## RuCo2NiSi8 [C2/m, No. 12], (100) plane strained biaxially by +2%
r2SCAN meta-GGA results
remark: doubtful
energy relative to the unstrained cell: 9.876 meV/atom

## B4NP2As [Amm2, No. 38]
PET-OMat-S (machine-learned potential) results
volume: 10.9 Å³ per atom

## TaMoS2Se2, sheet
revPBE results
remark: doubtful
work function: 5.47 eV

## GeTi3O8 [Pmmm]
DFT (PBEsol) results
volume: 10.1 Å³ per atom